Calculated properties

GGA-PBEsol gives the band of the wag of NH2 bonded to Hf and Si (the higher in wavenumber of 2 such; one mode per cell) at the reacting site after the step N-H* + HfCl4 → N-HfCl3* + HCl on NH₂-functionalized (101) face of α-cristobalite SiO₂ (4.9 groups/nm²) (lateral cell size 1.6 nm²) (remark: not checked against measurements; one of several forms of this termination; the product may have lower forms; rough, from few k-points) an IR intensity per cell summed over both in-plane directions of 210 km/mol. rev-vdW-DF2 predicts that the band of the Ge-H stretch of GeH bonded to three Si (one mode per cell) at the reacting site after the step SiH4(g) → SiH3* + H* (at neighbouring atoms of two dimers in one row (bare Ge and bare Ge)) on (2×1) reconstruction of clean Si(001) (lateral cell size 2.4 nm²) (remark: not checked against measurements; the product may have lower forms) has an IR band intensity per simulation cell (electric field along the surface normal) of 18 km/mol.